Calculated properties

1. InKS<sub>2</sub> [I-4m2]: PET-OMAD-S (machine-learned potential) formation energy from the elements -0.93 eV/atom